| Compound | Space group | Method | Mean atomic volume [Å³ per atom] |
|---|---|---|---|
| GeHfO8Si2 | Cmm2 | MACE-MPA-0 (machine-learned potential) | 9.5 |